MoCr3O8 [Pm] | r2SCAN+rVV10 | magnetic moment per atom 0.62 μ_B/atom
SnSiGe$_{2}$ [P$\bar{4}$m2, tetragonal], +3.6% [001] uniaxial strain, lateral dimensions fixed | PET-MAD-S 1.6 (machine-learned potential) | lowest Γ-point phonon frequency excluding acoustic modes (imaginary reported as negative) 50.90 1/cm
LiAg$_{2}$Cd [Fm$\bar{3}$m, cubic] | PET-OMAD-S (machine-learned potential) | cell volume per atom 16.9 Å³ per atom
TiCoSi [P$\bar{6}$2m, hexagonal], -1% [1$\bar{1}$00] uniaxial strain | PET-OMat-S (machine-learned potential) | strain-induced change in total energy 0.958 meV/atom | uniaxial stress (tension positive) -2.268 GPa